First-principles data

At the LAK ΔSCF on r²SCAN geometries level, the nearest metal to an H on metal at interstitial H (charge -1) in low-density a-InGaZnO4 model with ρ = 5.53 g·cm⁻³ (remark: not checked against measurements; a learned potential made the glass; most sites include a lasting rearrangement of the glass; most sites probably have a lower form) shows a scatter (1σ) of the core-level Ga 2p binding-energy shift (over 7 sites where that is Ga) of 0.19 eV.